PBEsol on rescaled r2SCAN geometries run on Cu (space group Fm-3m, No. 225), Cl_Cu–Cl_Cu defect pair, cell with 108 lattice sites, actual separation 3.19 Å, nominal site separation 3.57 Å, 4 mutual host neighbours (remark: the same calculation in r2SCAN missed its lab check on indium's pairs in Cu and Ag; the interaction reaches far, so further shells and periodic images may matter) finished: binding energy E_b (positive values indicate an attractive interaction) = 0.284 eV
r²SCAN run on Al (space group Fm-3m, No. 225), Cu_Al–Cu_Al defect pair, supercell size: 108 sites (remark: this method missed its lab check on indium's pairs in Cu and Ag; may not be converged with the k-mesh) finished: binding energy of the lowest-energy configuration found (positive = attractive) = 0.049 eV